First-principles data

Crystal & Space group & Case & Functional & Remark & Result \\
\hline
HfC & Fm-3m & Ag on Hf's site, rich limits set by the pure elements or spontaneous vacancies, ignoring other compounds & RPBE on r2SCAN geometries & not checked against measurements & solution energy (Hf-rich, Ag from bulk Ag) 6.51 eV; solution energy (C-rich, Ag from bulk Ag) 5.39 eV \\
HfAl$_{2}$O$_{5}$ in the amorphous state & - & one Ar atom, at one cell's lowest site, centred 2.27 Å from the nearest atom of the undisturbed glass, closest contact Ar to O 2.67 Å & PBE0-D3(BJ) on r2SCAN+rVV10 geometries & not checked against measurements; a learned potential made the glass & solution energy (from the free gas, negative if bound) 1.12 eV \\
Ta$_{4}$N$_{5}$ & I4/m, tetragonal & Y substitutional on Ta (Y$_{\mathrm{Ta}}$) & r2SCAN meta-GGA & not checked against measurements & solution energy (against bulk Y and bulk Ta) -0.51 eV \\
MoN & Pnma & Pd on N's site, rich limits set by the pure elements or spontaneous vacancies, ignoring other compounds & PBEsol on r2SCAN geometries & not checked against measurements; the perfect host can distort, which makes this less sure & solution energy (Mo-rich, Pd from bulk Pd) 4.69 eV; solution energy (N-rich, Pd from bulk Pd) 5.76 eV \\